PBEsol run on Mg2ZnO3 (P-3m1, trigonal), +0.75% isotropic strain within the (0001) plane finished: minimum optical phonon frequency ω_min at the Γ point (imaginary modes negative) = 139.3 cm^-1, mean high-frequency relative permittivity = 3.743, n_avg (long-wavelength limit, mean over directions) = 1.935, signed birefringence (nε − nω) = -0.029
PET-OMat-S (machine-learned potential) run on spinel Sn3N4 finished: volume = 13.6 Å³ per atom
PBE run on TaOTe (Pmn21) (remark: doubtful: it includes the strain energy of another functional's geometry) finished: heat of formation = -1.14 eV/atom
PBEsol run on BiPTa2O4Te4 (Cm, monoclinic) finished: theoretical density = 7.190 g/cm3, mean NN distance = 2.211 Å, unit-cell edge length a = 11.60 Å, b-axis lattice constant = 7.133 Å, lattice parameter c = 7.427 Å, conventional unit cell angle β = 117.9 degrees
rev-vdW-DF2 run on HfZr3O8 (P-4m2), -0.8% biaxial strain in the (001) plane finished: strain energy = 2.837 meV/atom, average in-plane normal stress (+ tensile, − compressive) = -4.620 GPa
PW91 run on TiSnSe4, 2D sheet (remark: doubtful) finished: average DOS within approximately ±0.2 eV of the Fermi level = 0.233 states/eV per atom
PET-OMat-S (machine-learned potential) run on PtInSn (Pmmn) finished: volume = 22.9 Å³ per atom
PBE run on PtNiSi4 (R-3m, rhombohedral) finished: average DOS within approximately ±0.2 eV of the Fermi level = 0.325 states/eV per atom